Simulation summary

Formula, Space group, Case, Theory, Remark, Result
TlScF6, R-3, at 15 GPa, DFT (r2SCAN), -, volume 11.8 Å³/atom
RbBaHgBi, No. 216, -, DFT (PBEsol), doubtful, mean electronic relative permittivity 19.75; mean lattice thermal conductivity at 300 K 0.376 W/(m K); mean lattice thermal conductivity at 300 K with a single isotope of each element 0.376 W/(m K); long-wavelength refractive index (mean over directions) 4.444
Na2HgSiS4, I-42m, -4.5% uniaxial strain along [110], DFT (PBEsol), -, calculated smallest direct gap 1.703 eV
InGaAl2As2Sb2, No. 3, -, DFT (PBEsol), -, transverse speed of sound in a polycrystal 2.505 km/s; elastic Debye temperature 276.6 K